Calculated properties

RPBE ΔSCF on r²SCAN+rVV10 geometries predicts that a surface Ti atom (bonded to 3 O, and to N of the adsorbate; 0.6 Å above the adsorbate-free surface's top heavy atom) beside adsorbed atomic N on O/TiN(111) (1 ML in bulk-continuation N sites, 1/3 of the O present as OH) (at a coverage of 1.08/nm²) (remark: its lab check passed, but had no case like this; an idealized termination; a bond of the surface opens) has a ΔBE(Ti 2p3/2) vs. the substrate peak of 0.97 eV.

PBEsol ΔSCF on r²SCAN+rVV10 geometries gives a surface Ti atom (bonded to 7 Si, and to C of the adsorbate; 0.1 Å above the adsorbate-free surface's top heavy atom) beside intact adsorbed AlMe3 on bare C54-TiSi2(001) (coverage 0.64 per nm²) (remark: its lab check passed, but had no case like this; the thin slab distorts; the surface is metastable, as it has a lower form; a bond of the surface opens) a ΔBE(Ti 2p3/2) vs. the substrate peak of 0.67 eV.